calcium yttrium silver sulfide (CaYAgS3) [P21/m, no. 11], (001) surface plane, film 8.8 angstroms in thickness / HSEsol / calculated smallest direct gap: 2.210 eV
rubidium sodium iridium fluoride (RbNaIrF6) [P312, no. 149] / r2SCAN / largest spin moment on one atom: 0.610 μB
zinc vanadium oxide (ZnVO3) [Pnma, no. 62], (100) surface plane, film 10.2 angstroms in thickness / PBEsol / work function: 4.44 eV
tungsten vanadium oxide (WVO4) [P-421m, no. 113] / PBEsol+DMFT / largest lasting moment of a d shell in the paramagnet: 0.518 μB / largest instantaneous moment of a d shell: 1.653 μB / mass enhancement of the quasiparticles: 1.519
intermetallic Nb3Rh [Pm-3n, no. 223], gold substitutional on rhodium, with 25% gold / r2SCAN / lattice constant a: 5.166 Å / mean distance from the doped site to its 12 nearest neighbours: 2.922 Å / change in volume per atom: 1.065 %
BeCdSnSiP4 [I-4] / PBEsol+D3 / formation energy: -0.20 eV per atom
Cd3Mg2S4Se [Imm2, no. 44] / WC (remark: doubtful: it includes the strain energy of another functional's geometry) / formation energy: -0.89 eV per atom
intermetallic ScPtNiGa [P-6m2, no. 187], (11-20) surface plane, film 6.2 angstroms in thickness / r2SCAN / mean distance to the nearest neighbour: 2.521 Å / distance between the film's outermost nuclei: 4.164 Å / shortest distance between two atoms: 2.416 Å
intermetallic BaSrPdAg [F-43m, no. 216] / PET-OMAD-S (machine-learned potential) / lowest optical phonon at the zone centre (negative if imaginary): 50.00 cm⁻¹
intermetallic Mg4Ag3 [R-3, no. 148], neutral magnesium-site vacancy (next to 7 Ag and 7 Mg), Ag-rich case, periodic cell with 28 atoms / TM (remark: doubtful: it includes the strain energy of another functional's geometry) / formation energy: 0.26 eV
intermetallic AuCuIn [I4/mmm, no. 139], (001) surface plane, film 20.4 angstroms in thickness / HSE06 (remark: doubtful) / work function: 4.20 eV
intermetallic BaIrGa2 [R-3m, no. 166], (11-20) surface plane, film 12.8 angstroms in thickness / HISS (remark: doubtful: it includes the strain energy of another functional's geometry) / surface energy: 0.99 J/m²